| crystal | system | method | remark | ΔP_min, lowest principal value of the transition-state elastic dipole tensor less the orientational average of the ground-state one (P > 0 for expansion) [eV] | second-largest eigenvalue of the migration dipole tensor P_sad − ⟨Pgs⟩, ground state averaged over its orientations, positive sign for dilation [eV] | maximum eigenvalue of the elastic dipole difference P_saddle − ⟨Pgs⟩, with ⟨ ⟩ the average over orientations (positive = expansive) [eV] |
|---|---|---|---|---|---|---|
| cubic Sc₂O₃ | interstitial zirconium diffusion, path: the lowest for long-range travel, charge +4 | DFT-HSE06 | not checked against measurements | 4.2 | 11.9 | 13.1 |
| c-BN | interstitial antimony diffusion, path: the lowest for long-range travel, charge +3 | DFT-PBEsol | depends on the cell's size; a rival form or path lies close; not checked against measurements | -10.6 | 8.2 | 46.9 |